DFT results

formula  space group  case  functional  remark  isotropic ²⁹Si hyperfine coupling a [MHz]  axial ²⁹Si hyperfine coupling b (A∥ = a + 2b) [MHz]
diamond cubic silicon  -  Se<sub>Si</sub>-O<sub>i</sub>, charge +1, spin 1/2, about Cs symmetry, nucleus: Si with 4 Si at 2.35 to 2.37 Å, 5.82 Å from the atom with the most spin, mean of 2 alike  r²SCAN on HSE06 geometries  probably depends on the cell's size; the isotropic part lacks core polarization  -18.0  -0.57
3C-silicon carbide  F-43m  Mg<sub>Si</sub> defect, 3C polytype, charge 0, spin 1, about C3v symmetry, nucleus: Si with 4 C at 1.86 to 1.89 Å, 1.86 Å from the atom with the most spin, mean of 6 alike  PBEsol on HSE06 geometries  the isotropic part lacks core polarization  6.96  -0.59
beta-silicon nitride  P6<sub>3</sub>/m  Re<sub>Si</sub> defect, charge +2, spin 1/2, about Cs symmetry, nucleus: Si with 4 N at 1.71 to 1.79 Å, 3.17 Å from the atom with the most spin  HSE06  the isotropic part lacks core polarization  -14.5  -1.99
Si2N2O  Cmc21  C on N's site next to P on Si's site, charge -1, spin 1/2, about C1 symmetry, nucleus: Si with 1 O at 1.63 Å and 3 N at 1.73 to 1.75 Å, 2.99 Å from the atom with the most spin  PBEsol on HSE06 geometries  this charge is never the stable one; the isotropic part lacks core polarization  5.11  -1.32